Simulation summary

According to LDA, Fe2Co5Ni3 (space group P3m1) (remark: doubtful: it includes the strain energy of another functional's geometry) has an E_form of 0.03 eV per atom.
According to vdW-DF-C09, Mg2ScNbO6 (space group R3) has a calculated maximum bandgap in the neighbourhood of the Fermi energy of 3.723 eV and a calculated HOMO-LUMO gap of 3.723 eV.